Simulation summary

1. YSc2Al3N6 [No. 8]: AM05 computed minimum direct energy gap 2.650 eV
2. CoGa2O4 [No. 227]: GGA-PBEsol computed minimum direct energy gap 0.660 eV
3. TaSbO5 [No. 6], +1.6% isotropic strain within the (100) plane: HSE06@PBE computed minimum direct energy gap 3.610 eV
4. GeSiO4 [Cc], +1.6% biaxial strain in the (001) plane, other dimensions held: PBE0@PBE computed minimum direct energy gap 6.760 eV
5. TlSbI4 [No. 65]: GGA-PBE computed minimum direct energy gap 0.662 eV
6. ZnS [No. 194]: LDA (remark: doubtful: the gap is so narrow that the bands may be crossed or inverted) computed minimum direct energy gap 1.624 eV [measured: ZnS (sphalerite, F-43m): band gap = 3.6 eV (at Γ)]
7. 2H-WSe2, +2.4% isotropic strain within the (0001) plane: GFN1-xTB (tight binding) computed minimum direct energy gap 1.639 eV [measured: unstrained WSe2 (2H, P63/mmc): smallest direct gap = 1.78 eV (single crystal, 117 K, A exciton series limit, n = 2 to 5, thickness above 200 nm, exciton absorption series)]
8. ordered In0.5Al0.5N [No. 115]: r²SCAN computed minimum direct energy gap 1.551 eV [measured: In0.5Al0.5N (alloy, wurtzite, P63mc): optical gap = 2.56 eV (film, sputtered on sapphire, degenerate n-type 10^20-10^21 cm-3, Burstein-Moss shifted)]